Computed values

Task: estimate the r²SCAN+D3(BJ) result for SiF4 (space group No. 217) (pressure: 4 GPa) (remark: doubtful).
Answer: change in cell volume -17.08 %

Task: estimate the r2SCAN result for PbGe8Si3 (space group P3m1) (at 2 GPa).
Answer: change in cell volume -2.671 %

Q: What does r2SCAN give for La4Sc (space group No. 166) (pressure: 2 GPa)?
A: The change in cell volume is -6.725 %.

Q: What does HSE06 give for BaMgO2 (space group No. 129) (pressure: 4 GPa)?
A: The change in cell volume is -3.641 %.

Q: What does r2SCAN give for AlBP2 (space group P3m1) (at 3 GPa)?
A: The change in cell volume is -2.591 %.

Q: What does PBEsol give for MgPb2S2Se (space group No. 139) (pressure: 4 GPa)?
A: The change in cell volume is -5.926 %.

Q: What does r2SCAN give for chalcopyrite MgSiN2 (space group I-42d) (at 20 GPa)?
A: The change in cell volume is -8.835 %.

Q: What does r2SCAN give for TiSi3C4 (space group No. 160) (pressure: 16 GPa)?
A: The change in cell volume is -6.535 %.

Q: What does r2SCAN give for La2PtAl3 (space group No. 166) (pressure: 2 GPa)?
A: The change in cell volume is -2.158 %.

Q: What does HSE06+D3 give for Ga2TeS (space group No. 186) (pressure: 4 GPa)?
A: The change in cell volume is -12.04 %.

Q: What does PBEsol give for Ti2PtPdGa2 (space group No. 187) (pressure: 8 GPa)?
A: The change in cell volume is -4.354 %.

Task: estimate the r2SCAN result for ScInAl2N4 (space group No. 115) (pressure: 5 GPa).
Answer: change in cell volume -2.686 %